Simulation summary

compound; symmetry; theory; result
cubic MgTaIr₂; Fm-3m; r²SCAN; "density 15.81 g/cm³; mean distance to the nearest neighbour 2.720 Å; lattice constant a 6.281 Å; mean distance from the Ir site to its 8 nearest neighbours 2.720 Å"
monoclinic Cs₂Mg₂Au₂SeS₃; Cm; r²SCAN; "density 5.213 g/cm³; mean distance to the nearest neighbour 2.614 Å; lattice constant a 14.32 Å; lattice constant b 6.456 Å; lattice constant c 6.090 Å; β of the conventional cell 90.14 °"
tetragonal Ta₅Rh₂; I4/mmm; r²SCAN; "density 15.59 g/cm³; mean distance to the nearest neighbour 2.711 Å; lattice constant a 3.300 Å; lattice constant c 21.73 Å; mean distance from the Rh site to its 14 nearest neighbours 2.948 Å"
rhombohedral CaPdLiZn; R3m; r²SCAN; "density 4.456 g/cm³; mean distance to the nearest neighbour 2.665 Å; lattice constant a 4.378 Å; lattice constant c 14.74 Å; mean distance from the Li site to its 10 nearest neighbours 2.875 Å"
monoclinic KSbSe₂; C2/c; r²SCAN; "density 3.945 g/cm³; mean distance to the nearest neighbour 2.764 Å; lattice constant a 9.080 Å; lattice constant b 9.576 Å; lattice constant c 7.244 Å; β of the conventional cell 121.5 °"
tetragonal RbLiCaSe₂; I-4m2; HSE06; "density 3.083 g/cm³; mean distance to the nearest neighbour 2.993 Å; lattice constant a 4.617 Å; lattice constant c 14.68 Å; mean distance from the Ca site to its 4 nearest neighbours 2.764 Å"
tetragonal SrLiBi; I4₁md; r²SCAN; "density 5.505 g/cm³; mean distance to the nearest neighbour 3.018 Å; lattice constant a 4.705 Å; lattice constant c 16.54 Å; mean distance from the Li site to its 3 nearest neighbours 2.737 Å"
CdMgTe2; Pmm2; r²SCAN; "density 4.715 g/cm³; mean distance to the nearest neighbour 2.812 Å; lattice constant a 4.610 Å; lattice constant b 4.610 Å; lattice constant c 19.48 Å; mean distance from the Mg site to its 4 nearest neighbours 2.800 Å"
tetragonal Ti₃NbCu₂; P4/mmm; PBEsol; "density 6.743 g/cm³; mean distance to the nearest neighbour 2.673 Å; lattice constant a 3.149 Å; lattice constant c 9.030 Å; mean distance from the Cu site to its 14 nearest neighbours 2.848 Å"
tetragonal K₃O₄Br; I4/mmm; r²SCAN; "density 2.423 g/cm³; mean distance to the nearest neighbour 2.016 Å; lattice constant a 4.257 Å; lattice constant c 19.75 Å; mean distance from the Br site to its 6 nearest neighbours 3.106 Å"
monoclinic MgZn₂Se₃; Cm; r²SCAN; "density 4.537 g/cm³; mean distance to the nearest neighbour 2.470 Å; lattice constant a 20.13 Å; lattice constant b 4.067 Å; lattice constant c 7.058 Å; β of the conventional cell 96.81 °"
orthorhombic IrB₂ (iridium diboride); Pmmn; r²SCAN; "density 12.43 g/cm³; mean distance to the nearest neighbour 1.921 Å; lattice constant a 3.146 Å; lattice constant b 4.522 Å; lattice constant c 4.015 Å; mean distance from the Ir site to its 8 nearest neighbours 2.203 Å"